formula, space group, case, functional, result
O4 Rb1 Se1, "P-1, #2", keeping the KSeO4 lattice, DFT (PBEsol), lowest Γ-point phonon frequency excluding acoustic modes (imaginary reported as negative) 40.43 1/cm
Nb2 Ta1, "C2/m, #12", uniaxial [100] strain of +1.5%, r²SCAN+SOC, DOS within ~0.2 eV of E_F 1.394 states/eV per atom; ⟨v_F⟩ 4.642 10⁵ m/s; ΔE vs. the undeformed cell 1.793 meV per atom; uniaxial tensile stress (negative in compression) 1.928 GPa